Computed values

amorphous TiO2 with 4.1 OH per nm², carrying the product of O-H* + Ru(dmpd)2 → O-Ru(dmpd)* + Hdmpd, H2 adsorbed, 1.46 nm² cell, gas at 10 Pa by transition-state theory on HSE06-D3(BJ)//r2SCAN+rVV10 (remark: not checked against measurements; one patch of a glass that a learned potential made; the precursor's own reaction is doubtful) -> log10 of the equilibrium fractional coverage by the intact molecule at 250 °C, ignoring reactions -5.9
bare (110) face of molybdenum, Mo(CO)6 adsorbed on a full inhibitor layer of hexafluoroacetylacetone (enol) (bound by Hhfac → C5HO2F6* + ½ H2; 2.6 per nm²), less one molecule per cell,, 1.54 nm² cell, gas at 10 Pa by transition-state theory on r2SCAN+rVV10 (remark: not checked against measurements; with estimated vibrations) -> log10 of the equilibrium fractional coverage by the intact molecule at 250 °C, ignoring reactions -5.4
TiN(100) (clean surface), bis(ethylcyclopentadienyl)ruthenium adsorbed on a full inhibitor layer of diethyl disulfide (bound by Et2S2 → 2 C2H5S*; 2.8 per nm²), less one molecule per cell,, 1.78 nm² cell, gas at 10 Pa by transition-state theory on r2SCAN+rVV10 (remark: not checked against measurements; with estimated vibrations) -> log10 of the equilibrium fractional coverage by the intact molecule at 250 °C, ignoring reactions -7.6
amorphous SiO2 with 4.1 OH per nm², bis(ethylcyclopentadienyl)ruthenium adsorbed on a full inhibitor layer of (dimethylamino)dimethyl(octyl)silane (bound by SiMe2(nOct)(NMe2) + H* → SiC10H23* + C2H7N; 2.8 per nm²), less one molecule per cell,, 1.45 nm² cell, gas at 10 Pa by transition-state theory on ωB97M-V//r2SCAN+rVV10 (remark: not checked against measurements; a better pose may have been missed; one patch of a glass that a learned potential made; the reference layer relaxed to a lower form; the slab has a lower form; with estimated vibrations) -> log10 of the equilibrium fractional coverage by the intact molecule at 250 °C, ignoring reactions -5.7
amorphous Si₃N₄ with surface densities of 4.3 NH₂ and 4.3 NH per nm², MoO2Cl2 adsorbed on a full inhibitor layer of octylphosphonic acid (bound by OctPO3H2 + NH2* → PC8H18O3* + NH3; 4.3 per nm²), less one molecule per cell,, 1.16 nm² cell, gas at 10 Pa by transition-state theory on r2SCAN+rVV10 (remark: not checked against measurements; one patch of a glass that a learned potential made; the reference layer relaxed to a lower form; the slab has a lower form; with estimated vibrations) -> log10 of the equilibrium fractional coverage by the intact molecule at 400 °C, ignoring reactions -9.3
hydroxylated monoclinic HfO2(-111), with 2.3 terminal OH and 2.3 bridging OH per nm², tricarbonyl(trimethylenemethane)ruthenium adsorbed on a full inhibitor layer of (dimethylamino)trimethylsilane (bound by SiMe3(NMe2) + H* → SiC3H9* + C2H7N; 3.1 per nm²), 1.31 nm² cell, gas at 10 Pa by transition-state theory on HSE06-D3(BJ)//r2SCAN+rVV10 (remark: not checked against measurements; with estimated vibrations) -> log10 of the equilibrium fractional coverage by the intact molecule at 250 °C, ignoring reactions -10.0
Si(100)-(2×1), with one H on each dimer atom, carrying the product of Ru(chd)(CO)3 → Ru(chd)(CO)2* + CO, H2 adsorbed, 1.18 nm² cell, gas at 10 Pa by transition-state theory on ωB97M-V//r2SCAN+rVV10 (remark: not checked against measurements) -> log10 of the equilibrium fractional coverage by the intact molecule at 250 °C, ignoring reactions -7.3
bare (0001) face of ruthenium, tetrakis(dimethylamido)hafnium adsorbed on a full inhibitor layer of benzenethiol (bound by PhSH → C6H5S* + ½ H2; 1.9 per nm²), 1.57 nm² cell, gas at 10 Pa by transition-state theory on r2SCAN+rVV10 (remark: not checked against measurements; with estimated vibrations) -> log10 of the equilibrium fractional coverage by the intact molecule at 250 °C, ignoring reactions -7.4